- InScTe3 (R3m, #160): HSE calculated band gap 1.24 eV